Q: What does vdW-DF2 give for a (11$\bar{2}$0) slab of Co$_3$PtCu$_3$ (R3m) (3.8 Å slab)?
A: The DOS near E$_F$ (about ±0.2 eV) is 1.059 states/eV per atom, the spin polarisation near the Fermi level is -60.04 % and the maximum atom-resolved spin moment is 1.883 μ_B.

Task: estimate the DFT-PBEsol result for RbLi₂InCl₆ (R-3).
Answer: formation enthalpy -1.7 eV per atom

Q: What does AM05 give for Ti$_3$Rh$_6$FeCo$_2$ (C2/m) (remark: not the ground state)?
A: The magnetic moment is 0.2 Bohr magnetons per atom.

Q: What does HSEsol give for V$_3$Rh$_7$ (C2/m)?
A: The calculated band gap is 0.0 eV.

Q: What does DFT-r2SCAN give for Hf$_4$BiAsP$_2$ (P$\bar{6}$m2)?
A: The a-axis length is 3.770 Å, the c-axis lattice parameter is 12.97 Å, the density is 11.02 g/cm3, the mean nearest-neighbour distance is 2.641 Å and the smallest interatomic separation is 2.552 Å.

Q: What does DFT-r2SCAN give for ZrInSeS (R3m)?
A: The DOS near E$_F$ (about ±0.2 eV) is 0.474 states/eV per atom and the average Fermi velocity is 4.599 10⁵ m/s.

Task: estimate the DFT-PBEsol result for a neutral cesium monovacancy in Cs$_2$LiYI$_6$ (Fm$\bar{3}$m) (supercell of 40 atoms) (remark: doubtful: the moment doesn't fit the electron count, so bands are partly filled on this k-mesh).
Answer: total spin moment m$_s$ of the cell 0.822 μ_B and maximum atom-resolved spin moment 0.028 μ_B

Task: estimate the r2SCAN+SOC result for magnesium replacing scandium in rock-salt ScS (Fm$\bar{3}$m) (substituted fraction x = 1/16).
Answer: DOS near E$_F$ (about ±0.4 eV) 0.476 states/eV per atom